Calculated properties

Task: estimate the LDA result for tetragonal Al$_{2}$CuSe$_{4}$ in I$\bar{4}$2m.
Answer: computed bandgap energy 0.00 eV

Q: What does r2SCAN give for CdGeBi2 in I-42d?
A: The computed bandgap energy is 0.00 eV.